Simulation summary

Q: What does HSE06 hybrid DFT give for chlorine substituting for oxygen in amorphous InGaZnO$_{4}$ generated with a cooling rate of 270 K/ps (O site, d(O–Zn) = 1.87, 1.98 Å and d(O–In) = 2.08, 2.22 Å in the pristine structure) (remark: a learned potential made the glass; not checked against measurements; one site in one model; includes a lasting rearrangement of the glass)?
A: The energy of reaction of ½Cl$_{2}$ with the oxygen vacancy of charge 0 to give a filled site of charge +1 (Fermi level at the bottom of the conduction band, negative if energetically favourable) is -2.80 eV and the energy of reaction of ½Cl$_{2}$ with the oxygen vacancy of charge +2 to give a filled site of charge +1 (Fermi level at the bottom of the conduction band, negative if energetically favourable) is -3.51 eV.

Q: What does DD-PBE0 give for N_O in amorphous Ga-Zn oxide (Ga:Zn = 1:1) (at the oxygen site bound to gallium at 1.85 and 1.89 Å and to zinc at 1.97 Å before defect formation) (remark: a learned potential made the glass; not checked against measurements, and a related check on crystals missed; one site in one model; includes a lasting rearrangement of the glass)?
A: The energy of reaction of ½N$_{2}$ with the oxygen vacancy of charge 0 to give a filled site of charge -1 (Fermi level at the bottom of the conduction band, negative if energetically favourable) is -1.49 eV and the energy of reaction of ½N$_{2}$ with the oxygen vacancy of charge +2 to give a filled site of charge -1 (Fermi level at the bottom of the conduction band, negative if energetically favourable) is -2.83 eV.